Computed values

[LDA on r²SCAN+rVV10 geometries] free-standing (010) slab of polar orthorhombic (Pca21) ZrO2 with 6 cation layers, polar axis c, 2 by 1 supercell, bare, Si_Zr doping at 1 per 54 Å² cell, dopants in the subsurface cation layer (remark: the same calculation in r2SCAN+rVV10 missed its lab check): segregation energy from the film's middle (negative if favorable) = -0.171 eV per Si